Ba6Au3SbAs2 [Immm] by hybrid DFT (HSE06) → mass per unit volume 7.073 g cm⁻³, mean nearest-neighbour (NN) spacing 3.465 Å, unit-cell edge length a 5.713 Å, b lattice parameter 8.092 Å, lattice parameter c 17.13 Å, average distance from Sb to its 8 nearest neighbors 3.571 Å
copper silver gold oxide (Cu3AgAu4O8) [Pm] by rev-vdW-DF2 → mass per unit volume 9.172 g cm⁻³, mean nearest-neighbour (NN) spacing 1.956 Å, unit-cell edge length a 5.917 Å, b lattice parameter 3.024 Å, lattice parameter c 12.47 Å, angle between the a and c axes of the conventional cell 99.87 degrees
Cu2Sn2As2PSb [P1] by DFT (r2SCAN) → mass per unit volume 5.690 g cm⁻³, mean nearest-neighbour (NN) spacing 2.389 Å, unit-cell edge length a 5.757 Å, b lattice parameter 5.758 Å, lattice parameter c 7.070 Å, average distance from P to its 2 nearest neighbors 2.245 Å
La4NiPt5Mn2Si8 [Fmm2] by DFT (r2SCAN) → mass per unit volume 8.883 g cm⁻³, mean nearest-neighbour (NN) spacing 2.583 Å, unit-cell edge length a 8.427 Å, b lattice parameter 8.428 Å, lattice parameter c 20.26 Å, average distance from Ni to its 4 nearest neighbors 2.294 Å